Simulation summary

[DFT (PBEsol)] interstitial C at the (011) twin boundary in C54 TiSi2, 0.88 solute atoms per nm², with a the shortest axis and c the longest (remark: not checked against measurements): ΔE_seg, most stable site, referenced to the like site in bulk TiSi2 (negative for binding) = -0.17 eV